DFT results

Q: What does HSE06 hybrid DFT give for Na2ThNpN4 (space group No. 10)?
A: The calculated band gap E_g is 1.96 eV.